First-principles data

When dissolved V in RhAl (space group Pm-3m) (rich limits set by the pure elements or spontaneous vacancies, ignoring other compounds) is calculated with PBEsol on r2SCAN geometries (remark: the same calculation in r2SCAN missed its lab check; this route is in doubt), the activation energy for Rh-vacancy-mediated diffusion at equilibrium under Rh-rich conditions, referenced to the most stable site is 7.82 eV and the Q (V_Rh mechanism, equilibrium, Al-rich, from the most stable site) is 3.49 eV.